Simulation summary

According to r2SCAN meta-GGA, HfZrO4 (I41/a) has an energy relative to the C2/m structure of -1.70 meV/atom.

At the PET-OMAD-S (machine-learned potential) level, cubic bismuth (No. 229) (remark: doubtful) shows an energy relative to the C2/m structure of 68.90 meV/atom.

According to r2SCAN+D4, alpha-Ga2O3 (R-3c) has an energy relative to the C2/m structure of 10.09 meV/atom.

According to rev-vdW-DF2, hexagonal NbTi₃O₈ (No. 186) (remark: doubtful: it includes the strain energy of another functional's geometry) has an energy relative to the C2/m structure of 86.48 meV/atom.

According to revTPSS, rhombohedral ordered Zr₀.₅Ti₀.₅N (No. 166) (remark: doubtful: it includes the strain energy of another functional's geometry) has an energy relative to the C2/m structure of -9.74 meV/atom.

According to DFT (PBE), hexagonal TaAl (No. 187) (remark: doubtful: it includes the strain energy of another functional's geometry) has an energy relative to the C2/m structure of -71.04 meV/atom.

At the WC level, tetragonal Al₂Cu (No. 123) (remark: doubtful: it includes the strain energy of another functional's geometry) shows an energy relative to the C2/m structure of 27.67 meV/atom.

At the TPSS level, cubic PbBi (No. 221) (remark: doubtful: it includes the strain energy of another functional's geometry) shows an energy relative to the C2/m structure of -107.3 meV/atom.

According to CHGNet 0.3.0 (machine-learned potential), cubic selenium (No. 221) (remark: doubtful: it includes the strain energy of another functional's geometry) has an energy relative to the C2/m structure of 4.83 meV/atom.